SnSe:Na (N_Na = 10^19.08 cm⁻³, T_growth = 570 °C, anion share = 1) by HSE (33% exact exchange) defect energies in mass action => log₁₀ of the free-hole density n_h in cm⁻³ 19.43, dopant chemical potential relative to saturation -0.199 eV
InZrF7 (P21) by r2SCAN+rVV10 => net magnetic moment μ 0.00 Bohr magnetons per atom